Calculated properties

Within EAM (force field), CoPtCu₅ (Cm) ((001)-plane biaxial strain: -1%) is found to have an energy relative to the unstrained structure of 2.021 meV/atom and an avg. in-plane stress (+ = tension) of -2.797 GPa.
Within EAM (force field), WAu₅ (P6̄2m) ((0001)-plane biaxial strain: +2.4%) is found to have an energy relative to the unstrained structure of 11.95 meV/atom and an avg. in-plane stress (+ = tension) of 4.330 GPa.